First-principles data

When Pb2ZrO6 in P-3m1, trigonal (on the lattice of Ce2ZrO6) is calculated with HSE, the calculated bandgap is 0.8 eV.